When decohesion at a (0001) layer of cobalt atoms substituting for ruthenium in Ru (ruthenium) (P63/mmc) (5.26 Co atoms/nm² (1 per 3 primitive surface cells), charge-neutral supercell, cleaved between atomic layers 2.13 Å apart) is calculated with RPBE on rescaled r2SCAN geometries (remark: not checked against measurements; may be of another magnetic state), the change in unrelaxed cleavage energy per Co atom with respect to the pristine crystal is -0.32 eV, the σ_max of the rigid traction–separation curve (estimated at the r²SCAN peak position) is 33.3 GPa and the relative change in cohesive strength vs. the pure crystal (estimated at the r2SCAN peak-stress separation) is -4.7 %.